First-principles data

At the PBEsol at r2SCAN's lattice level, O substituting for N neighboring C substituting for B in c-BN (trigonal C_3v center, charge q = 0) shows an average C–N bond length (3 bonds of the defect C, 96-site supercell, single k-point) of 1.461 Å and an average O–B bond length (3 bonds of the defect O, 96-site supercell, single k-point) of 1.525 Å.